Calculated properties

When a free-standing (011) slab of polar orthorhombic (Pca21) Hf0.5Zr0.5O2 with 6 cation layers (polar axis c, Hf and Zr in alternate planes, 1×2 cell, with 1 × (O²⁻ added on the positive face and O²⁻ taken off on the negative face) per 75 Å² cell) is calculated with r2SCAN+rVV10 (remark: not checked against measurements), the interlayer spacing between cation layers 1 and 2 (numbered from the positively polarized surface) is 1.476 angstrom, the interlayer spacing between cation layers 2 and 3 (numbered from the positively polarized surface) is 1.883 angstrom, the interlayer spacing between cation layers 3 and 4 (numbered from the positively polarized surface) is 1.730 angstrom, the interlayer spacing between cation layers 4 and 5 (numbered from the positively polarized surface) is 1.998 angstrom and the interlayer spacing between cation layers 5 and 6 (numbered from the positively polarized surface) is 1.483 angstrom.
When the reaction N-H* + Ru(EtCp)2 → N-Ru(EtCp)* + EtCpH (Ru(EtCp)2 = bis(ethylcyclopentadienyl)ruthenium) at a full inhibitor layer of butylamine (bound by BuNH2 → C4H11N*; 1.7 per nm²) on NH2/NH-terminated amorphous Si3N4 (4.3 NH2/nm², 4.3 NH/nm²) (1.16 nm² cell) is calculated with r2SCAN+rVV10 (remark: not checked against measurements; an unconfirmed saddle; its edge-sharing tetrahedra may be unusually reactive; one patch of a glass that a learned potential made; the slab has a lower form), the ΔE‡ relative to the separated reactants is 1.53 eV, the reaction barrier from the adsorbed state is 2.64 eV and the change in transition-state energy on inhibition, inhibited minus uninhibited, most favourable site on each surface is -0.08 eV.
We ran r²SCAN on Cu at an interstitial site in monoclinic HfO2 (space group P21/c) (net spin 1 μB at charge 0 and 0 μB at charge -1) (remark: one charge is never the lowest (negative U); such values missed their lab check) and found that its energy released on relaxing charge state 0 from the equilibrium geometry of charge state -1 to its own is 0.95 eV, its HR factor, q = 0, starting at the q = -1 geometry is 27, its 1D effective phonon energy ħΩ, charge 0, 0/-1 CCD is 28 meV, its energy released on relaxing charge state -1 from the equilibrium geometry of charge state 0 to its own is 0.86 eV, its HR factor, q = -1, starting at the q = 0 geometry is 23 and its 1D effective phonon energy ħΩ, charge -1, 0/-1 CCD is 29 meV.
When the S + I system (two neutral atoms in free space) (lowest electronic state found, head-on collision, by centre-of-mass energy) is calculated with scalar-relativistic r2SCAN (remark: not checked against measurements), the r_min at 1 eV is 1.847 angstrom, the r_min at 3 eV is 1.770 angstrom, the r_min at 10 eV is 1.614 angstrom, the r_min at 30 eV is 1.403 angstrom, the r_min at 100 eV is 1.113 angstrom and the r_min at 300 eV is 0.833 angstrom.
We ran RPBE//rev-vdW-DF2 on C2H5* → CH3* + CH2* on Si-terminated NiSi2(111) and found that its transition-state energy relative to the adsorbed reactant is 2.75 eV.
When the gas-phase ion-pair formation e⁻ + AlMe(NMe2) → AlMe⁺ + NMe2⁻ + e⁻ is calculated with B2GP-PLYP-D3(BJ)//ωB97X-D3(BJ) (remark: not checked against measurements), the thermochemical threshold at 0 K is 9.65 eV.
When the band of the symmetric B-H stretch of BH2 bonded to Si (one mode per cell) at the reacting site after the step BH3(g) → BH2* + H* (at two bonded surface atoms (bare Si and bare Si)) on Si(110) covered with hydrogen except at the reacting site (1.3 nm² cell) is calculated with GGA-PBEsol (remark: not checked against measurements; the product may have lower forms), the out-of-plane IR intensity per cell is 15 km/mol.
We ran TASK on a Si dangling bond (backed by three Si, a model of the Pb1 centre) near the interface of SiO2 on Si(001) (model 4) (0.8 Å into the Si from interface 2) (remark: one site in one model; the same calculation in HSE06 failed its lab check) and found that its effective correlation energy U_eff at charge state 0 is 1.22 eV.
We ran RPBE on rescaled r2SCAN geometries on a substrate-free layer, 0.9 nm thick, parallel to the (110) plane of W (space group Im-3m) (4 atomic layers, 300 K, current along [001]) (remark: not checked against measurements) and found that its ballistic conductance per unit width G/W is 16.1 G₀/nm, its ballistic conductance per unit cross-sectional area is 1.38 ×10¹⁵ S/m², its ballistic conductance per unit area normalised by its bulk value is 1.53 and its relative conductivity σ/σ_bulk (constant-τ approximation, same τ for both) is 1.32.
When a surface Co atom (bonded to 7 Si, and to Al of the adsorbate; 0.6 Å below the adsorbate-free surface's top heavy atom) beside reacted AlMe2(OiPr) (split into C4H10AlO (on Co and Si) and CH3 (on Si)) on bare CoSi2(111) slab whose topmost trilayer is Si–Co–Si (coverage 0.91 per nm²) is calculated with r2SCAN+rVV10 (remark: other products may be lower), the distance from Co to its nearest bonded Si neighbour is 2.27 angstrom, the maximum Co–Si bond length is 2.32 angstrom and the substrate–adsorbate bond distance d(Co–Al) is 2.33 angstrom.
When the gas-phase dissociative electron attachment e⁻ + GaCl(OMe) → Ga(OMe) + Cl⁻ is calculated with ωB97M-V//ωB97X-D3(BJ) (remark: not checked against measurements), the thermochemical threshold at 0 K is -1.51 eV.
When wurtzite AlN with B on 8.33% of the cation sites and Y on 8.33% of the cation sites (stress-free, one quasi-random Al40B4Y4N48 cell) is calculated with LDA (remark: the same calculation in HSE06 missed its lab check), the theoretical VBM–CBM gap (counting any defect levels) is 3.39 eV.